Simulation summary

At the DFT-r2SCAN level, MoN3Ti2Zr6 [C2/m] shows a minimum optical phonon frequency ω_min at the Γ point (imaginary modes negative) of 80.30 cm^-1.

According to DFT-r2SCAN, ordered Ga0.2Al0.8P [I-4] (biaxially strained by -1.6% in the (001) plane) has a minimum optical phonon frequency ω_min at the Γ point (imaginary modes negative) of 137.0 cm^-1, a direction-averaged lattice contribution to the thermal conductivity at 300 K of 45.84 W m⁻¹ K⁻¹, a κ_ph(300 K) perpendicular to the c axis of 45.87 W m⁻¹ K⁻¹, a κ_L,c(300 K) of 45.80 W m⁻¹ K⁻¹ and an isotropic average of the lattice thermal conductivity tensor at 300 K in the absence of isotopic disorder of 46.91 W m⁻¹ K⁻¹.

At the rev-vdW-DF2 level, HfO6Sn2 [P-31m] shows a volume per atom of 12.2 Å³ per atom.

At the DFT-r2SCAN level, N6NbTaZn4 [Cm] shows an E_form of -0.65 eV/atom.

According to DFT-PBEsol, Pb4SSe2Te [P4/mmm] (biaxially strained by +0.5% in the (001) plane) has a volume per atom of 29.3 Å³ per atom.

At the DFT-r2SCAN level, LaNbSe4 [P2/c] shows a minimum optical phonon frequency ω_min at the Γ point (imaginary modes negative) of 43.42 cm^-1.

According to SevenNet-0 (machine-learned potential), Ca3F3N [P2_1/m] has a volume per atom of 15.6 Å³ per atom.

According to DFT (LDA), ScIn3 [I4/mmm] (on the lattice of YIn3) has a DOS near E_F (about ±0.2 eV) of 0.588 states/eV per atom and a ⟨v_F⟩ of 6.557 10⁵ m/s.